Simulation summary

1. tetragonal BiNSe2Th [P4/nmm]: r2SCAN+rVV10 mean electron mass 0.19 electron masses
2. monoclinic Cl2CrF4 [C2/m]: r2SCAN+rVV10 absorption of a small sphere in water (400 to 700 nm) 5.0 μm²/μm³, absorption of a small sphere in water (700 to 1350 nm) 20 μm²/μm³
3. hexagonal AgAl3Zn3 [P63/m]: DFT-r2SCAN states at the Fermi level 0.37 per eV per atom
4. tetragonal CaTe2 [I4/mcm]: r2SCAN+rVV10 elastic constant (C11) 71.3 GPa, elastic constant (C12) 51.1 GPa, elastic constant (C13) 17.4 GPa, elastic constant (C33) 64.7 GPa, elastic constant (C44) 23.3 GPa, elastic constant (C66) 54.7 GPa
5. Zn2Mn(PO4)2 [P21/c]: r2SCAN+U shifted to the HSE06 gap onset of direct absorption at 1 per μm 6.00 eV, calculated onset above band gap 1.57 eV, onset of direct absorption at 10 per μm 7.03 eV, direct absorption at 589 nm 0.00 per μm, efficiency of an ideal solar cell 0.5 μm thick by direct absorption 0.0 %
6. K2PdSb2 [Cmcm]: DFT-r2SCAN r2SCAN gap without the coupling 0.85 eV
7. monoclinic C10H7Cu3I2N2S [C2/m]: r2SCAN+rVV10 electron mass (along [10−1]) 1.9 m_e, electron mass (at 2° from [101]) 8.8 m_e, electron mass (along b) 9.8 m_e
8. monoclinic F3O2Tc2 [C2/c]: DFT-HSE06 sizes of the largest moments within atomic spheres (Tc) 0.87 μB
9. orthorhombic AgMg6Ni2 [Immm]: DFT-r2SCAN permittivity at 633 nm (ε1) -14, permittivity at 633 nm (ε2) 20
10. orthorhombic Co5SbY12 [Immm]: DFT-r2SCAN largest spin moment within a sphere 1.52 μB
11. CuNiIrS4 [Imma]: DFT-r2SCAN elastic constant (C11) 180 GPa, elastic constant (C12) 74.8 GPa, elastic constant (C13) 89.1 GPa, elastic constant (C22) 194 GPa, elastic constant (C23) 93.4 GPa, elastic constant (C33) 172 GPa
12. monoclinic FNaO4PY [C2/m]: DFT-r2SCAN electron mass (at 6° from the normal to the bc plane) 0.49 m_e, electron mass (along b) 0.52 m_e, electron mass (at 6° from c) 0.59 m_e